Computed values

[PET-OMAD-S (machine-learned potential)] ordered Ga0.25Al0.75As0.25Sb0.75 in P3m1, (10-10) in-plane biaxial strain of -1%: strain energy = 1.810 meV per atom, ⟨σ_∥⟩ (tension positive) = -1.056 GPa
[r2SCAN-L] Li4OBr2 in I4/mmm, -1% biaxial strain in the (110) plane (remark: doubtful: the differences between the cells may be largely numerical noise or rounding): strain energy = 0.469 meV per atom
[r2SCAN] Pt2Ag5Au5 in Pmmm, [010] axis strained uniaxially by -2% (remark: doubtful): strain energy = 1.585 meV per atom
[GFN1-xTB (tight binding)] Pd7Al in I4/mmm, (001) in-plane biaxial strain of -0.8%: strain energy = 0.193 meV per atom, ⟨σ_∥⟩ (tension positive) = -0.839 GPa